According to DD-PBE0 on HSE06 geometries, Sr_{Hf} in HZO [No. 7] (polar orthorhombic phase, Hf and Zr in alternate (001) planes, charge -1, spin 1/2, about C1 symmetry, nucleus: Zr with 7 O at 2.03 to 2.29 Å, 4.01 Å from the atom with the most spin) (remark: this charge is never the stable one; the isotropic part lacks core polarization) has a ⁹¹Zr anisotropic hyperfine coupling constant b (A∥ = a + 2b) of -5.38 MHz.